Calculated properties

thermal ALD of nickel on Ni(111) with Ni(CO)4 as the precursor, followed by O2 and then CH3OH, doses: 10 Pa for 2 s then 100 Pa for 10 s then 100 Pa for 10 s, with 5 s purges by a mean-field microkinetic model on r2SCAN+rVV10//rev-vdW-DF2 (worse than guessing on published processes) (remark: this model missed its lab check; the model has no sink for the precursor's carbon, so any that stays limits growth; saturation is unsure, as dense layers rebuild the surface; unlimited, CVD-like growth from an endless supply of gas, with solid C favoured) => net growth per cycle (GPC) of Ni at 100 °C 1.4 atoms/nm², net growth per cycle (GPC) of Ni at 200 °C 870 atoms/nm², net growth per cycle (GPC) of Ni at 300 °C 63000 atoms/nm², net growth per cycle (GPC) of Ni at 400 °C 160000 atoms/nm²